ωB97M-V//PBE0-D3(BJ) run on the gas-phase reaction Al(iPr-amd)I2 → AlHI2 + CH3CH(CH3)NC(CH3)NC(CH3)CH3, iPr-amd: N,N'-diisopropylacetamidinate (remark: not checked against measurements) finished: enthalpy of reaction at 298 K = 315.6 kJ/mol
PW6B95-D3(BJ)//ωB97X-D3(BJ) run on the gas-phase ligand exchange SiH2I2 + Al(CH3)3 → SiH2ICH3 + Al(CH3)2I (remark: not checked against measurements) finished: ΔH_rxn at 298 K = -88.5 kJ/mol
PW6B95-D3(BJ)//ωB97X-D3(BJ) run on gas-phase abstraction Ru(C2H5)Cp(CO)2 + OH → Ru(C2H4)Cp(CO)2 + H2O (remark: the same calculation in ωB97M-V missed its lab check on transition metals' reaction enthalpies) finished: ΔH_rxn at 298 K = -114.6 kJ/mol
PBE0-D3(BJ) run on gas-phase reaction ScF3 + H2O → ScF2(OH) + HF (remark: not checked against measurements) finished: enthalpy of reaction at 298 K = 51.0 kJ/mol, entropy of reaction at 298 K and 1 bar = 9 J/(mol K)
r2SCAN-D4//PBE0-D3(BJ) run on gas-phase reaction Ru(EtCp)2 + H2O → Ru(EtCp)(OH) + EtCpH (remark: not checked against measurements) finished: enthalpy of reaction at 298 K = 250.9 kJ/mol
ωB97M-V//PBE0-D3(BJ) run on gas-phase reaction TeH(nPr) → Te + C3H8 (remark: not checked against measurements; spin-orbit coupling is treated only roughly) finished: enthalpy of reaction at 298 K = 62.8 kJ/mol, Gibbs free energy of reaction at 298 K and 1 bar = 30 kJ/mol, Gibbs free energy of reaction at 500 K and 1 bar = 8 kJ/mol, Gibbs free energy of reaction at 700 K and 1 bar = -13 kJ/mol
CCSD(T)//PBE0-D3(BJ) run on gas-phase reaction PH3 → PH + H2 (remark: not checked against measurements) finished: enthalpy of reaction at 298 K = 225.1 kJ/mol
CCSD(T)//ωB97X-D3(BJ) run on gas-phase abstraction reaction of BCl3 with SiCl3 to give BCl2 and SiCl4 finished: ΔH_rxn at 298 K = 35.1 kJ/mol
r2SCAN-D4//PBE0-D3(BJ) run on the gas-phase reaction CH3CH(CH3)NCHCHNC(CH2)CH3 → CH3C(CH2)NCHCHNH + CH3CHCH2 (remark: not checked against measurements) finished: enthalpy of reaction at 298 K = 99.3 kJ/mol
PW6B95-D3(BJ)//ωB97X-D3(BJ) run on gas-phase activation of N2H4 by Ru(tmm)(CO)2 leading to the oxidative addition product Ru(NH2)2(tmm)(CO)2, tmm: trimethylenemethane (remark: the same calculation in ωB97M-V missed its lab check on transition metals' reaction enthalpies; a species has a lower, rearranged form) finished: ΔH_rxn at 298 K = 43.3 kJ/mol
PBE0-D3(BJ) run on gas-phase reaction Hf(MeCp)2Me(OMe) + NH3 → Hf(MeCp)2Me(NH2) + MeOH (remark: not checked against measurements) finished: enthalpy of reaction at 298 K = 60.7 kJ/mol, entropy of reaction at 298 K and 1 bar = 11 J/(mol K)
PBE0-D3(BJ) run on gas-phase reaction Ir(MeCp)(cod) → Ir(cod) + MeCp, cod: 1,5-cyclooctadiene (remark: not checked against measurements) finished: enthalpy of reaction at 298 K = 461.8 kJ/mol, entropy of reaction at 298 K and 1 bar = 217 J/(mol K)
ωB97M(2)//PBE0-D3(BJ) run on gas-phase reaction Rh(allyl)(CO)2 + NH3 → Rh(NH2)(CO)2 + propene (remark: not checked against measurements) finished: enthalpy of reaction at 298 K = 123.3 kJ/mol
RPBE//PBE0-D3(BJ) run on gas-phase reaction Al(N(CH3)2)2(dmap) → Al(N(CH3)2)2 + dmap, dmap: 1-dimethylamino-2-propoxide (remark: not checked against measurements) finished: enthalpy of reaction at 298 K = 417.7 kJ/mol
RPBE//PBE0-D3(BJ) run on gas-phase reaction MoOBr3 → MoBr3 + O (remark: not checked against measurements) finished: enthalpy of reaction at 298 K = 620.2 kJ/mol
r2SCAN-D4//PBE0-D3(BJ) run on gas-phase reaction Al(OEt)3 + H2S → Al(OEt)2(SH) + EtOH (remark: not checked against measurements) finished: enthalpy of reaction at 298 K = 22.1 kJ/mol